{"compound": "Ca2Ni5Cu5", "space_group": "Pmmm", "method": "DFT (r2SCAN)", "d_NN(Ni–Cu) [Å]": 2.42, "closest Cu–Cu contact distance [Å]": 2.47, "d_NN(Ca–Cu) [Å]": 2.81}
{"compound": "CsAgZnS2", "space_group": "Cmme", "method": "r2SCAN+rVV10", "volume per atom [Å^3/atom]": 26}